r2SCAN+rVV10 predicts that RbBiS2 [P21/c] has a density of 5.19 g/cc, an E_compound − E_competing phases of 42 meV/atom and an energy of cohesion of 3.27 eV/atom.
Boltzmann equation in r2SCAN gives SrTa2O6 [Pnma] an off-diagonal fraction κ_OD/κ_L at room temperature (BTE, r2SCAN) of 11 %, a r2SCAN direction-averaged lattice thermal conductivity κ_L at room temperature of 5 W/m·K, a lowest principal lattice thermal conductivity at room temperature from the phonon Boltzmann equation with r2SCAN force constants of 3.54 W/m·K and a mean fractional phonon linewidth at room temperature from r²SCAN Boltzmann transport calculations of 2.1 %.
r2SCAN meta-GGA gives KSO₂Cl [P2₁] a ΔH_f of -1.54 eV/atom.
r2SCAN+rVV10 gives CaBeAs₂ [P4/nmm] a solar absorptance of a flat surface of 49 %, a localized surface plasmon resonance quality factor −ε_1/ε_2 at 633 nm of 0.00, a reflectance (633 nm) of 49 %, a T_vis (daylight, 10 nm thick film) of 69 % and a difference in reflectivity between polarization directions at a wavelength of 633 nm of 30 points.
r2SCAN+rVV10 predicts that Ta₃RhH [P4₂/mmc] has a magnetic moment per atom of 0.00 μ_B/atom.
r2SCAN meta-GGA gives ScRh5Ge3 [P63/m] a ΔH_f of -0.69 eV/atom.
r2SCAN meta-GGA predicts that Zr₄C₃N [Pm3̄m] has an atomic volume of 12.8 Å3/atom.
r2SCAN meta-GGA gives Ti₂Rh₆B [Fm3̄m] a v_F (rms) of 4.41 10⁵ m/s.
r2SCAN+rVV10 predicts that In₂MoS₂ [P3̄m1] has a density of 6.12 g/cc, an E_compound − E_competing phases of 33 meV/atom, an energy of cohesion of 4.05 eV/atom and an electronic density of states at the Fermi level N(E_F) of 0.24 per eV per atom.
r2SCAN+rVV10 predicts that Cs₂SnGeBr₆ [P2₁/m] has a ΔH_f of -1.28 eV/atom.
r2SCAN+rVV10 predicts that ordered BiBr₁.₅Cl₁.₅ [P3] has a density of 5.44 g/cc, an E_compound − E_competing phases of 22 meV/atom and an energy of cohesion of 2.68 eV/atom.
HSE06 hybrid DFT gives NaCuTe [Pnma] a calculated band gap of 1.55 eV.